Simulation summary

Formula; Space group; System; Functional; Remark; Electron effective mass [m_e]; experiment
GeHg3O4; P1; under biaxial strain of -0.75% in the (100) plane; r2SCAN+D3(BJ); -; 0.57; -
As2S3 (arsenious sulfide); Pnma; -; rev-vdW-DF2; -; 0.35; -
MgPb2S3; I4/mmm; -; LDA; -; 0.27; -
SiGe4; R-3m; at 4.5 GPa; r2SCAN; -; 0.28; -
ordered Sr3Si0.5Ge0.5O; P4/mmm; -; HSE06; doubtful: the gap is so narrow that the bands may be inverted; 0.05; -
AlNa2ScTe4; P2/m; -; r2SCAN; doubtful: the gap is so narrow that the bands may be inverted; 0.35; -
F6H8P2Ti; P-3m1; -; LDA; doubtful; 4.76; -
CsAu (caesium auride); Pm-3m; -; rev-vdW-DF2; -; 0.26; -
rhombohedral diindium trioxide; -; -; BLYP; -; 0.10; In2O3 (Ia-3): electron mass = 0.3 m_e (crystalline)
AgAuCl5FRb2; Fmm2; -; r2SCAN; -; 0.57; -
ordered Cs0.5K2.5P; P3m1; keeping the RbK5P2 lattice; PBEsol; doubtful: the gap is so narrow that the bands may be inverted; 0.15; -
Lu2HfN2S2; I4/mmm; -; r2SCAN; -; 0.26; -